First-principles data

[rev-vdW-DF2] Y4BNS2 (space group P2/m): volume = 18.8 Å³ per atom
[hybrid DFT (HSE06)] Nb8Ir (space group I4/mmm): volume = 17.3 Å³ per atom
[SG4] KYSe2 (space group R3m): calculated smallest direct gap = 2.648 eV
[DFT (PBEsol)] In2Al3P4Sb (space group R3m), (11-20) plane strained biaxially by +2%, remaining dimensions unchanged (remark: without LO-TO splitting): highest zone-center phonon frequency = 418 cm⁻¹
[hybrid DFT (HSE06)] La2Ge2S (space group R-3m): density of states within about 0.2 eV of the Fermi level = 0.240 states/eV per atom
[vdW-DF-C09] Ca3V2O8 (space group C2/m): calculated band gap = 3.40 eV [measured: Ca3V2O8 (R3c): optical gap 3.5 eV (fundamental absorption boundary, optical absorption)]
[r2SCAN+D3(BJ)-ATM] Sc2InGa2N5 (space group C2/m): calculated band gap = 2.36 eV
[DFT-LDA] Sc3Pt2Au (space group P4/mmm): calculated band gap = 0.00 eV